Rb2SnSeTe (space group #11) by PET-OMat-S (machine-learned potential) (remark: without LO-TO splitting) => top zone-centre optical mode 204 cm⁻¹
SrPtGe2 (space group #166) by DFT-r2SCAN => DOS within ~0.2 eV of EF 0.292 states/eV per atom, mean magnitude of the group velocity on the Fermi surface 7.524 10⁵ m/s
hcp iron, +2.4% [11-20]/[1-100] shear strain by DFT-PBEsol => DOS within ~0.2 eV of EF 1.190 states/eV per atom, mean magnitude of the group velocity on the Fermi surface 3.666 10⁵ m/s, strain energy per atom 3.661 meV/atom, shear stress τ 4.897 GPa
Ba2RuMgN (space group #123) by DFT-HSE06 => DOS within ~0.2 eV of EF 0.500 states/eV per atom, Voigt–Reuss–Hill shear modulus 28.43 GPa, Young's modulus E in the Hill approximation 72.41 GPa, elastic constant C11 88.59 GPa, elastic constant C12 5.49 GPa, elastic constant C13 25.68 GPa
Pb2GeI6 (space group #166) by rev-vdW-DF2 => volume per atom 41.4 Å^3/atom
Rb2PtC6N6 (space group #162) by DFT-r2SCAN => electron effective mass 4.65 m₀
Cd3Be2S5 (space group #44), lattice fixed to that of Cd3Be2Se5 by DD-r²SCANH => calculated smallest direct gap 2.837 eV
ReMo3SSe7 (space group P3m1) by DFT (LDA) => total magnetic moment per atom 0.01 μB per atom